Relaxed structures from a DFT study of atomic H adsorbed on Ru(10-15) precovered with 3.0 tmm per nm²

They can include metastable forms and reference structures, such as a clean host or a free molecule. Learned potentials proposed many of the starting structures, and made any amorphous part.

A slab (C16H24Ru80), relaxed in rev-vdW-DF2 with the first 40 atoms held:
120
Lattice="12.5651 0 0 -1.1695 10.7792 0 0 0 25" pbc="T T F"
Ru 6.883 0.747 6
Ru 6.591 3.442 6
Ru 6.299 6.136 6
Ru 6.006 8.831 6
Ru 0.308 0.034 6.134
Ru 0.016 2.728 6.134
Ru -0.276 5.423 6.134
Ru -0.569 8.118 6.134
Ru 4.544 1.856 6.803
Ru 4.252 4.551 6.803
Ru 3.96 7.246 6.803
Ru 3.667 9.941 6.803
Ru 10.535 1.143 6.937
Ru 10.242 3.838 6.937
Ru 9.95 6.533 6.937
Ru 9.657 9.227 6.937
Ru 2.498 0.271 7.607
Ru 2.205 2.966 7.607
Ru 1.913 5.661 7.607
Ru 1.621 8.355 7.607
Ru 8.196 2.252 7.741
Ru 7.903 4.947 7.741
Ru 7.611 7.642 7.741
Ru 7.318 10.337 7.741
Ru 0.159 1.381 8.411
Ru -0.134 4.075 8.411
Ru -0.426 6.77 8.411
Ru -0.718 9.465 8.411
Ru 6.149 0.667 8.544
Ru 5.857 3.362 8.544
Ru 5.564 6.057 8.544
Ru 5.272 8.752 8.544
Ru 10.385 2.49 9.214
Ru 10.092 5.185 9.214
Ru 9.8 7.88 9.214
Ru 9.508 10.574 9.214
Ru 3.81 1.777 9.348
Ru 3.518 4.471 9.348
Ru 3.225 7.166 9.348
Ru 2.933 9.861 9.348
Ru 8.37 0.892 10.033
Ru 8.056 3.596 10.015
Ru 7.747 6.294 10.016
Ru 7.479 9 10.022
Ru 1.766 0.189 10.132
Ru 1.46 2.884 10.121
Ru 1.189 5.582 10.124
Ru 0.882 8.281 10.116
Ru 6.008 2.007 10.79
Ru 5.708 4.719 10.754
Ru 5.396 7.405 10.809
Ru 5.116 10.099 10.794
Ru 11.686 3.991 10.94
Ru 11.391 6.701 10.934
Ru 11.099 9.384 10.922
Ru 11.964 1.299 10.956
Ru 3.931 0.431 11.605
Ru 3.619 3.111 11.608
Ru 3.34 5.848 11.628
Ru 3.048 8.509 11.611
Ru 9.625 2.419 11.725
Ru 9.377 5.11 11.682
Ru 9.073 7.767 11.67
Ru 8.721 10.464 11.883
Ru 1.596 1.53 12.328
Ru 1.312 4.274 12.322
Ru 0.98 6.899 12.324
Ru 0.719 9.665 12.399
Ru 7.532 0.845 12.465
Ru 7.223 3.5 12.476
Ru 6.96 6.129 12.492
Ru 6.702 8.891 12.484
Ru 11.656 5.378 13.128
Ru 11.302 8.04 13.101
Ru 11.019 10.742 13.137
Ru 5.264 1.945 13.232
Ru 11.898 2.696 13.17
Ru 4.904 4.57 13.227
Ru 4.719 7.306 13.344
Ru 4.366 10.033 13.319
C 8.364 9.968 14.007
H 7.582 9.159 14.248
H 9.157 0.104 14.495
H 7.81 4.27 14.539
C 7.481 5.333 14.462
C 1.35 10.015 14.48
H 9.478 3.397 14.645
H 9.154 7.435 14.613
C 9.657 9.529 14.624
C 9.993 8.123 14.738
H 2.03 0.167 14.811
C 10.424 2.883 14.81
H 8.279 5.977 14.847
C 2.789 10.056 14.799
C 4.695 0.522 14.973
H 4.044 1.433 14.974
C 6.153 5.519 15.047
H 3.026 7.915 14.983
C 3.58 8.869 15.03
H 0.872 9.164 14.992
H 10.304 1.887 15.228
C 0.249 3.012 15.163
C 11.55 3.696 15.181
C 11.431 5.15 15.218
C 10.534 10.497 15.219
H 1.158 3.611 15.273
C 5.35 4.37 15.339
C 5.648 6.861 15.262
H 6.42 7.619 15.45
H 10.44 5.507 15.527
H 0.314 2.006 15.58
H 5.88 3.445 15.591
H 10.637 7.872 15.596
H 11.274 0.615 15.657
H -0.318 5.675 15.731
H 5.457 0.548 15.762
H 4.314 8.923 15.841
H 11.372 10.09 15.801
H 4.42 4.534 15.896
H 4.839 6.899 16.002

A slab (C16H24Ru80), relaxed in rev-vdW-DF2 with the first 40 atoms held:
120
Lattice="12.5651 0 0 -1.1695 10.7792 0 0 0 25" pbc="T T F"
Ru 6.883 0.747 6
Ru 6.591 3.442 6
Ru 6.299 6.136 6
Ru 6.006 8.831 6
Ru 0.308 0.034 6.134
Ru 0.016 2.728 6.134
Ru -0.276 5.423 6.134
Ru -0.569 8.118 6.134
Ru 4.544 1.856 6.803
Ru 4.252 4.551 6.803
Ru 3.96 7.246 6.803
Ru 3.667 9.941 6.803
Ru 10.535 1.143 6.937
Ru 10.242 3.838 6.937
Ru 9.95 6.533 6.937
Ru 9.657 9.227 6.937
Ru 2.498 0.271 7.607
Ru 2.205 2.966 7.607
Ru 1.913 5.661 7.607
Ru 1.621 8.355 7.607
Ru 8.196 2.252 7.741
Ru 7.903 4.947 7.741
Ru 7.611 7.642 7.741
Ru 7.318 10.337 7.741
Ru 0.159 1.381 8.411
Ru -0.134 4.075 8.411
Ru -0.426 6.77 8.411
Ru -0.718 9.465 8.411
Ru 6.149 0.667 8.544
Ru 5.857 3.362 8.544
Ru 5.564 6.057 8.544
Ru 5.272 8.752 8.544
Ru 10.385 2.49 9.214
Ru 10.092 5.185 9.214
Ru 9.8 7.88 9.214
Ru 9.508 10.574 9.214
Ru 3.81 1.777 9.348
Ru 3.518 4.471 9.348
Ru 3.225 7.166 9.348
Ru 2.933 9.861 9.348
Ru 8.342 0.909 10.01
Ru 8.053 3.601 10.014
Ru 7.763 6.288 10.015
Ru 7.472 8.988 10.027
Ru 1.773 0.197 10.13
Ru 1.472 2.887 10.122
Ru 1.182 5.582 10.129
Ru 0.892 8.272 10.128
Ru 5.997 2.014 10.769
Ru 5.703 4.707 10.775
Ru 5.42 7.407 10.753
Ru 5.122 10.094 10.774
Ru 11.971 1.283 10.92
Ru 11.675 3.998 10.896
Ru 11.384 6.708 10.928
Ru 11.094 9.37 10.963
Ru 3.631 3.122 11.619
Ru 3.341 5.804 11.634
Ru 3.041 8.514 11.64
Ru 3.92 0.429 11.653
Ru 9.636 2.403 11.726
Ru 9.343 5.104 11.73
Ru 9.039 7.784 11.721
Ru 8.747 10.501 11.713
Ru 1.575 1.5 12.318
Ru 1.009 6.933 12.32
Ru 0.71 9.648 12.325
Ru 1.262 4.228 12.388
Ru 7.538 0.798 12.453
Ru 7.304 3.492 12.514
Ru 6.954 6.237 12.453
Ru 6.673 8.898 12.486
Ru 11.803 2.62 13.098
Ru 11.514 5.338 13.106
Ru 11.017 10.752 13.107
Ru 5.008 4.662 13.239
Ru 4.629 7.287 13.241
Ru 11.318 8.057 13.183
Ru 5.251 1.945 13.254
Ru 4.427 10.012 13.31
C 1.705 4.267 14.533
C 7.934 3.42 14.602
H 8.798 8.029 14.651
H 8.471 2.487 14.814
H 2.415 3.46 14.752
H 8.539 4.312 14.801
H 2.101 5.262 14.775
C 9.862 7.862 14.839
H 6.847 9.098 14.88
C 5.958 9.754 14.938
C 6.554 3.473 15.036
C 0.335 4.024 14.956
C 10.215 10.371 15.037
C -0.135 2.675 15.139
C 10.692 8.993 15.129
H 9.123 10.483 15.072
C 5.898 4.748 15.176
C -0.557 5.143 15.173
C -0.466 8.699 15.182
C 5.816 2.257 15.289
H 6.583 5.595 15.299
H 10.094 6.903 15.305
C 4.705 7.628 15.332
C 4.726 9.089 15.306
H 0.227 9.54 15.286
C 3.532 9.881 15.328
H 6.201 10.741 15.335
H 0.64 1.933 15.357
H 2.585 9.348 15.436
H -0.058 6.047 15.528
H 11.894 0.286 15.715
H 6.412 1.432 15.687
H 11.519 2.558 15.742
H 11.092 4.904 15.734
H 3.778 7.198 15.746
H -0.132 7.784 15.669
H 4.716 0.105 15.75
H 4.873 2.399 15.84
H 5.594 7.191 15.796
H 5.038 4.78 15.862

A slab (C16H24Ru80), relaxed in rev-vdW-DF2 with the first 40 atoms held:
120
Lattice="12.5651 0 0 -1.1695 10.7792 0 0 0 25" pbc="T T F"
Ru 6.883 0.747 6
Ru 6.591 3.442 6
Ru 6.299 6.136 6
Ru 6.006 8.831 6
Ru 0.308 0.034 6.134
Ru 0.016 2.728 6.134
Ru -0.276 5.423 6.134
Ru -0.569 8.118 6.134
Ru 4.544 1.856 6.803
Ru 4.252 4.551 6.803
Ru 3.96 7.246 6.803
Ru 3.667 9.941 6.803
Ru 10.535 1.143 6.937
Ru 10.242 3.838 6.937
Ru 9.95 6.533 6.937
Ru 9.657 9.227 6.937
Ru 2.498 0.271 7.607
Ru 2.205 2.966 7.607
Ru 1.913 5.661 7.607
Ru 1.621 8.355 7.607
Ru 8.196 2.252 7.741
Ru 7.903 4.947 7.741
Ru 7.611 7.642 7.741
Ru 7.318 10.337 7.741
Ru 0.159 1.381 8.411
Ru -0.134 4.075 8.411
Ru -0.426 6.77 8.411
Ru -0.718 9.465 8.411
Ru 6.149 0.667 8.544
Ru 5.857 3.362 8.544
Ru 5.564 6.057 8.544
Ru 5.272 8.752 8.544
Ru 10.385 2.49 9.214
Ru 10.092 5.185 9.214
Ru 9.8 7.88 9.214
Ru 9.508 10.574 9.214
Ru 3.81 1.777 9.348
Ru 3.518 4.471 9.348
Ru 3.225 7.166 9.348
Ru 2.933 9.861 9.348
Ru 8.371 0.893 10.034
Ru 8.06 3.591 10.02
Ru 7.742 6.297 10.007
Ru 7.473 8.996 10.015
Ru 1.766 0.191 10.118
Ru 1.47 2.887 10.118
Ru 1.178 5.585 10.118
Ru 0.882 8.286 10.126
Ru 6.005 2.002 10.802
Ru 5.703 4.717 10.763
Ru 5.403 7.404 10.79
Ru 5.118 10.098 10.792
Ru 11.963 1.282 10.936
Ru 11.097 9.38 10.92
Ru 11.684 4.005 10.954
Ru 11.392 6.689 10.951
Ru 3.934 0.437 11.615
Ru 3.634 3.092 11.604
Ru 3.334 5.851 11.61
Ru 3.052 8.506 11.614
Ru 9.656 2.413 11.723
Ru 9.358 5.103 11.699
Ru 9.067 7.773 11.674
Ru 8.713 10.471 11.868
Ru 1.585 1.562 12.313
Ru 1.345 4.204 12.3
Ru 0.994 6.943 12.32
Ru 0.704 9.638 12.395
Ru 7.54 0.85 12.47
Ru 7.266 3.532 12.473
Ru 6.974 6.14 12.5
Ru 6.693 8.88 12.481
Ru 12.181 0.002 13.135
Ru 11.256 8.076 13.111
Ru 11.98 2.679 13.152
Ru 4.913 4.623 13.248
Ru 11.649 5.349 13.178
Ru 5.285 1.92 13.277
Ru 4.683 7.335 13.286
Ru 4.333 10.016 13.335
C 8.166 9.982 13.95
H 7.466 9.1 14.232
H 8.879 0.094 14.428
H 7.987 4.057 14.444
C 7.387 5.008 14.418
C 1.324 9.72 14.509
C 9.485 9.697 14.582
H 9.18 7.565 14.742
H 8.034 5.786 14.85
C 9.962 8.335 14.768
C 2.764 9.86 14.806
H 1.551 5.24 14.86
C 0.503 5.559 14.921
H 3.13 7.744 14.946
H 0.933 8.787 14.949
H 0.765 10.569 14.93
C 4.574 0.372 15.004
H 3.869 1.227 14.955
C 6.052 4.83 15.021
C 3.648 8.723 15.004
C 11.362 0.036 15.122
C -0.186 3.131 15.217
C 5.474 3.51 15.168
C -0.487 4.56 15.217
C 10.728 5.034 15.163
C 5.183 5.978 15.17
H 10.772 0.932 15.318
H 6.206 2.694 15.302
H 9.932 4.293 15.255
H 0.361 6.563 15.332
H 5.724 6.933 15.312
H 0.856 2.884 15.463
H 10.499 6.018 15.572
H 10.643 8.223 15.63
H 5.299 0.453 15.824
H 11.673 2.552 15.823
H 4.588 3.42 15.804
H 4.316 5.867 15.829
H 4.366 8.784 15.832
H 10.995 10.623 15.846

A slab (C16H24Ru80), relaxed in rev-vdW-DF2 with the first 40 atoms held:
120
Lattice="12.5651 0 0 -1.1695 10.7792 0 0 0 25" pbc="T T F"
Ru 6.883 0.747 6
Ru 6.591 3.442 6
Ru 6.299 6.136 6
Ru 6.006 8.831 6
Ru 0.308 0.034 6.134
Ru 0.016 2.728 6.134
Ru -0.276 5.423 6.134
Ru -0.569 8.118 6.134
Ru 4.544 1.856 6.803
Ru 4.252 4.551 6.803
Ru 3.96 7.246 6.803
Ru 3.667 9.941 6.803
Ru 10.535 1.143 6.937
Ru 10.242 3.838 6.937
Ru 9.95 6.533 6.937
Ru 9.657 9.227 6.937
Ru 2.498 0.271 7.607
Ru 2.205 2.966 7.607
Ru 1.913 5.661 7.607
Ru 1.621 8.355 7.607
Ru 8.196 2.252 7.741
Ru 7.903 4.947 7.741
Ru 7.611 7.642 7.741
Ru 7.318 10.337 7.741
Ru 0.159 1.381 8.411
Ru -0.134 4.075 8.411
Ru -0.426 6.77 8.411
Ru -0.718 9.465 8.411
Ru 6.149 0.667 8.544
Ru 5.857 3.362 8.544
Ru 5.564 6.057 8.544
Ru 5.272 8.752 8.544
Ru 10.385 2.49 9.214
Ru 10.092 5.185 9.214
Ru 9.8 7.88 9.214
Ru 9.508 10.574 9.214
Ru 3.81 1.777 9.348
Ru 3.518 4.471 9.348
Ru 3.225 7.166 9.348
Ru 2.933 9.861 9.348
Ru 8.367 0.895 10.023
Ru 8.052 3.589 10.014
Ru 7.753 6.283 10
Ru 7.471 9 10.015
Ru 1.755 0.197 10.117
Ru 1.464 2.887 10.12
Ru 1.182 5.577 10.126
Ru 0.884 8.289 10.128
Ru 5.999 2.01 10.786
Ru 5.703 4.699 10.788
Ru 5.405 7.406 10.785
Ru 5.114 10.098 10.794
Ru 11.97 1.274 10.931
Ru 11.685 3.989 10.895
Ru 11.386 6.709 10.921
Ru 11.096 9.385 10.934
Ru 3.918 0.421 11.624
Ru 3.633 3.113 11.613
Ru 3.341 5.811 11.62
Ru 3.047 8.496 11.606
Ru 9.641 2.406 11.744
Ru 9.356 5.096 11.718
Ru 9.061 7.76 11.678
Ru 8.713 10.47 11.872
Ru 1.576 1.523 12.326
Ru 0.988 6.931 12.307
Ru 1.278 4.232 12.388
Ru 6.97 6.238 12.428
Ru 0.712 9.615 12.404
Ru 7.54 0.866 12.455
Ru 7.292 3.551 12.518
Ru 6.691 8.905 12.486
Ru 11.824 2.659 13.116
Ru 11.519 5.366 13.095
Ru 11.242 8.043 13.109
Ru 11.038 10.772 13.14
Ru 4.686 7.29 13.232
Ru 5.275 1.88 13.254
Ru 5.038 4.657 13.329
Ru 4.324 10.01 13.339
C 8.199 9.935 13.972
H 7.452 9.093 14.248
H 8.966 0.068 14.453
C 1.646 4.355 14.548
C 1.379 9.31 14.485
C 7.671 4.067 14.62
C 9.5 9.573 14.597
H 9.115 7.442 14.712
H 2.272 3.492 14.807
H 8.352 4.918 14.754
H 2.135 5.313 14.766
C 9.917 8.19 14.759
H 1.12 8.27 14.759
C 2.796 9.581 14.812
H 3.365 7.5 14.916
C 3.804 8.532 14.947
H 3.713 0.933 15.031
H 8.124 3.142 15.008
C 0.258 4.252 14.982
C 4.46 0.128 15.083
C 5.371 3.198 15.114
C 6.298 4.313 15.086
H 0.726 9.991 15.051
C 10.269 10.65 15.144
C -0.317 2.943 15.197
C -0.539 5.445 15.169
H 5.894 2.223 15.265
C 5.728 5.615 15.263
H 6.41 6.47 15.311
H 10.896 0.782 15.403
H 0.017 6.352 15.433
H 0.384 2.165 15.515
H 10.606 8.025 15.606
H 11.299 2.934 15.749
H 4.468 3.289 15.729
H 11.099 5.321 15.746
H 4.535 8.645 15.759
H 11.083 10.39 15.833
H 5.192 0.243 15.89
H 4.85 5.701 15.911

A slab (C16H25Ru80), relaxed in rev-vdW-DF2 with the first 40 atoms held:
121
Lattice="12.5651 0 0 -1.1695 10.7792 0 0 0 22.5" pbc="T T F"
Ru 6.883 0.747 6
Ru 6.591 3.442 6
Ru 6.299 6.136 6
Ru 6.006 8.831 6
Ru 0.308 0.034 6.134
Ru 0.016 2.728 6.134
Ru -0.276 5.423 6.134
Ru -0.569 8.118 6.134
Ru 4.544 1.856 6.804
Ru 4.252 4.551 6.804
Ru 3.96 7.246 6.804
Ru 3.667 9.941 6.804
Ru 10.535 1.143 6.937
Ru 10.242 3.838 6.937
Ru 9.95 6.533 6.937
Ru 9.657 9.227 6.937
Ru 2.498 0.271 7.607
Ru 2.205 2.966 7.607
Ru 1.913 5.661 7.607
Ru 1.621 8.355 7.607
Ru 8.196 2.252 7.741
Ru 7.903 4.947 7.741
Ru 7.611 7.642 7.741
Ru 7.318 10.337 7.741
Ru 0.159 1.381 8.411
Ru -0.134 4.075 8.411
Ru -0.426 6.77 8.411
Ru -0.718 9.465 8.411
Ru 6.149 0.667 8.544
Ru 5.857 3.362 8.544
Ru 5.564 6.057 8.544
Ru 5.272 8.752 8.544
Ru 10.385 2.49 9.214
Ru 10.092 5.185 9.214
Ru 9.8 7.88 9.214
Ru 9.508 10.574 9.214
Ru 3.81 1.777 9.348
Ru 3.518 4.471 9.348
Ru 3.225 7.166 9.348
Ru 2.933 9.861 9.348
Ru 8.341 0.895 10.023
Ru 8.043 3.592 10.005
Ru 7.763 6.304 10.015
Ru 7.487 8.976 10.031
Ru 1.755 0.193 10.121
Ru 1.473 2.881 10.122
Ru 1.175 5.592 10.123
Ru 0.883 8.279 10.12
Ru 5.996 2.008 10.765
Ru 5.7 4.71 10.804
Ru 5.404 7.399 10.794
Ru 5.119 10.087 10.785
Ru 11.978 1.294 10.902
Ru 11.68 4.014 10.922
Ru 11.389 6.689 10.931
Ru 11.086 9.363 10.935
Ru 3.92 0.404 11.604
Ru 3.628 3.143 11.609
Ru 3.339 5.8 11.613
Ru 3.044 8.519 11.622
Ru 9.663 2.415 11.705
Ru 9.36 5.074 11.671
Ru 8.778 10.492 11.756
Ru 9.009 7.758 11.877
Ru 1.276 4.234 12.308
Ru 0.696 9.615 12.322
Ru 1.572 1.547 12.392
Ru 1.004 6.936 12.397
Ru 7.572 0.88 12.544
Ru 7.27 3.491 12.46
Ru 6.985 6.206 12.483
Ru 6.649 8.945 12.472
Ru 11.825 2.675 13.104
Ru 11.55 5.348 13.112
Ru 11.323 8.074 13.14
Ru 10.986 10.743 13.132
H 7.648 10.418 13.241
Ru 5.24 1.925 13.258
Ru 4.969 4.62 13.274
Ru 4.627 7.319 13.336
Ru 4.384 9.999 13.274
C 8.523 7.206 13.976
H 7.788 6.351 14.24
H 8.122 3.112 14.45
C 7.749 2.053 14.456
C 1.637 6.892 14.509
H 8.104 8.11 14.454
C 1.95 1.686 14.555
C 9.826 6.864 14.61
H 2.599 0.841 14.816
H 2.414 2.658 14.764
H 9.475 4.733 14.773
C 10.266 5.491 14.79
C 3.071 7.08 14.807
H 8.544 1.451 14.922
H 3.503 4.977 14.938
H 1.288 5.918 14.894
C 0.567 1.555 14.994
C 6.393 1.965 15.036
C 4 5.972 14.988
H 1.046 7.69 14.983
C 3.662 8.389 15.019
H 2.936 9.222 14.969
C 10.572 7.962 15.149
C 0.02 0.235 15.21
C 5.746 0.676 15.164
C -0.25 2.733 15.183
C 5.569 3.149 15.18
H 6.126 4.089 15.324
H 5.277 10.608 15.289
H 10.01 8.863 15.4
H 0.291 3.648 15.451
H -0.432 10.248 15.524
H 10.969 5.35 15.629
H 11.639 0.204 15.767
H 4.865 0.618 15.814
H 11.388 2.593 15.756
H 4.683 3.059 15.818
H 4.72 6.05 15.813
H 11.392 7.725 15.839
H 4.387 8.489 15.836

A slab (C16H25Ru80), relaxed in rev-vdW-DF2 with the first 40 atoms held:
121
Lattice="12.5651 0 0 -1.1695 10.7792 0 0 0 22.5" pbc="T T F"
Ru 6.883 0.747 6
Ru 6.591 3.442 6
Ru 6.299 6.136 6
Ru 6.006 8.831 6
Ru 0.308 0.034 6.134
Ru 0.016 2.728 6.134
Ru -0.276 5.423 6.134
Ru -0.569 8.118 6.134
Ru 4.544 1.856 6.804
Ru 4.252 4.551 6.804
Ru 3.96 7.246 6.804
Ru 3.667 9.941 6.804
Ru 10.535 1.143 6.937
Ru 10.242 3.838 6.937
Ru 9.95 6.533 6.937
Ru 9.657 9.227 6.937
Ru 2.498 0.271 7.607
Ru 2.205 2.966 7.607
Ru 1.913 5.661 7.607
Ru 1.621 8.355 7.607
Ru 8.196 2.252 7.741
Ru 7.903 4.947 7.741
Ru 7.611 7.642 7.741
Ru 7.318 10.337 7.741
Ru 0.159 1.381 8.411
Ru -0.134 4.075 8.411
Ru -0.426 6.77 8.411
Ru -0.718 9.465 8.411
Ru 6.149 0.667 8.544
Ru 5.857 3.362 8.544
Ru 5.564 6.057 8.544
Ru 5.272 8.752 8.544
Ru 10.385 2.49 9.214
Ru 10.092 5.185 9.214
Ru 9.8 7.88 9.214
Ru 9.508 10.574 9.214
Ru 3.81 1.777 9.348
Ru 3.518 4.471 9.348
Ru 3.225 7.166 9.348
Ru 2.933 9.861 9.348
Ru 8.345 0.906 10.014
Ru 8.05 3.591 10.01
Ru 7.755 6.294 10.023
Ru 7.463 8.994 10.022
Ru 1.766 0.192 10.121
Ru 1.478 2.888 10.128
Ru 1.186 5.578 10.125
Ru 0.893 8.282 10.13
Ru 5.706 4.709 10.726
Ru 6 2.013 10.77
Ru 5.398 7.401 10.812
Ru 5.112 10.103 10.771
Ru 11.968 1.305 10.897
Ru 11.675 4.014 10.933
Ru 11.091 9.363 10.928
Ru 11.383 6.677 10.973
Ru 3.926 0.427 11.619
Ru 3.643 3.121 11.646
Ru 3.342 5.804 11.626
Ru 3.042 8.52 11.641
Ru 9.646 2.407 11.717
Ru 9.327 5.081 11.715
Ru 9.046 7.807 11.724
Ru 8.762 10.499 11.73
Ru 1.293 4.24 12.321
Ru 1.005 6.942 12.322
Ru 0.697 9.589 12.317
Ru 1.562 1.52 12.383
Ru 7.601 0.838 12.506
Ru 7.208 3.568 12.457
Ru 6.941 6.177 12.485
Ru 6.667 8.893 12.479
Ru 11.843 2.648 13.114
Ru 11.33 8.058 13.117
Ru 10.922 10.71 13.104
Ru 5.285 1.958 13.249
Ru 11.585 5.365 13.197
H 7.909 7.67 13.214
Ru 4.412 10.039 13.25
Ru 4.943 4.596 13.265
Ru 4.687 7.314 13.354
C 2.034 1.422 14.519
H 8.9 5.417 14.454
C 8.248 1.071 14.574
H 2.663 0.545 14.719
H 8.679 2.066 14.742
C 9.944 5.2 14.705
H 2.209 6.582 14.742
H 8.948 0.258 14.798
H 2.53 2.365 14.779
C 6.886 0.887 15.025
C 0.652 1.305 14.956
C 3.148 7.097 14.957
C 10.413 7.691 14.996
H 9.333 7.881 14.978
C 10.796 6.284 15.097
C 0.073 0.003 15.169
C -0.125 2.509 15.156
H 10.105 4.219 15.16
C 5.218 10.32 15.205
C 6.027 2.021 15.251
C 4.275 4.838 15.265
C -0.398 5.914 15.292
C 4.279 6.299 15.317
H 0.489 3.374 15.42
H 3.277 4.384 15.352
C 5.502 7.033 15.416
H 3.046 8.103 15.371
H 6.017 9.601 15.401
H -0.383 9.992 15.425
H 6.538 2.962 15.477
H 0.314 6.714 15.503
H 6.432 6.474 15.555
H 10.937 8.338 15.709
H 11.541 2.399 15.78
H -0.183 4.972 15.791
H 10.538 10.75 15.752
H 5.14 1.838 15.877
H 4.997 4.369 15.944
H 5.473 8.002 15.908
H 4.357 10.216 15.884

A slab (C16H25Ru80), relaxed in rev-vdW-DF2 with the first 40 atoms held:
121
Lattice="12.5651 0 0 -1.1695 10.7792 0 0 0 22.5" pbc="T T F"
Ru 6.883 0.747 6
Ru 6.591 3.442 6
Ru 6.299 6.136 6
Ru 6.006 8.831 6
Ru 0.308 0.034 6.134
Ru 0.016 2.728 6.134
Ru -0.276 5.423 6.134
Ru -0.569 8.118 6.134
Ru 4.544 1.856 6.804
Ru 4.252 4.551 6.804
Ru 3.96 7.246 6.804
Ru 3.667 9.941 6.804
Ru 10.535 1.143 6.937
Ru 10.242 3.838 6.937
Ru 9.95 6.533 6.937
Ru 9.657 9.227 6.937
Ru 2.498 0.271 7.607
Ru 2.205 2.966 7.607
Ru 1.913 5.661 7.607
Ru 1.621 8.355 7.607
Ru 8.196 2.252 7.741
Ru 7.903 4.947 7.741
Ru 7.611 7.642 7.741
Ru 7.318 10.337 7.741
Ru 0.159 1.381 8.411
Ru -0.134 4.075 8.411
Ru -0.426 6.77 8.411
Ru -0.718 9.465 8.411
Ru 6.149 0.667 8.544
Ru 5.857 3.362 8.544
Ru 5.564 6.057 8.544
Ru 5.272 8.752 8.544
Ru 10.385 2.49 9.214
Ru 10.092 5.185 9.214
Ru 9.8 7.88 9.214
Ru 9.508 10.574 9.214
Ru 3.81 1.777 9.348
Ru 3.518 4.471 9.348
Ru 3.225 7.166 9.348
Ru 2.933 9.861 9.348
Ru 8.343 0.91 10.024
Ru 8.054 3.591 10.018
Ru 7.763 6.295 10.026
Ru 7.463 8.991 10.018
Ru 1.762 0.191 10.124
Ru 1.473 2.887 10.129
Ru 1.186 5.578 10.13
Ru 0.894 8.28 10.127
Ru 5.712 4.711 10.744
Ru 5.997 2.012 10.774
Ru 5.41 7.401 10.787
Ru 5.122 10.1 10.765
Ru 11.965 1.302 10.905
Ru 11.673 4.014 10.925
Ru 11.092 9.37 10.927
Ru 11.386 6.675 10.961
Ru 3.922 0.427 11.615
Ru 3.636 3.121 11.633
Ru 3.337 5.816 11.635
Ru 9.634 2.419 11.731
Ru 9.326 5.089 11.719
Ru 9.033 7.794 11.71
Ru 3.045 8.512 11.65
Ru 8.735 10.485 11.749
Ru 1.29 4.229 12.323
Ru 0.997 6.961 12.324
Ru 0.703 9.58 12.319
Ru 1.567 1.541 12.393
Ru 7.573 0.807 12.526
Ru 7.231 3.548 12.458
Ru 6.96 6.195 12.475
Ru 6.65 8.88 12.462
Ru 11.822 2.653 13.11
Ru 11.326 8.047 13.106
Ru 10.973 10.707 13.108
Ru 5.281 1.972 13.241
Ru 4.923 4.598 13.25
Ru 11.598 5.362 13.186
Ru 4.721 7.318 13.322
Ru 4.36 10.034 13.255
H 9.23 10.429 13.462
C 2.039 1.569 14.527
C 8.127 0.758 14.637
H 9.035 5.327 14.601
H 2.755 0.766 14.743
H 8.732 1.649 14.842
H 2.427 2.566 14.77
C 10.095 5.157 14.809
H 7.487 10.604 14.861
C 0.674 1.315 14.958
H 7.005 6.424 15.045
C 10.462 7.668 15.006
H 9.371 7.793 15.002
C 6.746 0.809 15.068
C 10.923 6.284 15.12
C 6.113 7.068 15.069
C 6.089 2.08 15.211
C -0.223 2.437 15.167
C -0.24 5.984 15.214
C -0.955 10.749 15.167
H 10.317 4.194 15.272
C 4.825 4.942 15.341
C 4.861 6.404 15.338
H 2.717 6.673 15.301
H 0.451 6.821 15.342
C 3.673 7.201 15.268
C 4.844 10.365 15.307
H 6.764 2.93 15.351
H -0.17 10.01 15.36
H 0.28 3.34 15.519
H 6.318 8.059 15.474
H 11.429 2.2 15.734
H 3.866 4.518 15.678
H 0.072 5.064 15.708
H 3.662 8.207 15.683
H 10.957 8.361 15.697
H 5.439 9.548 15.721
H 3.887 10.498 15.834
H 10.719 10.631 15.795
H 5.207 2.105 15.868
H 5.672 4.489 15.866
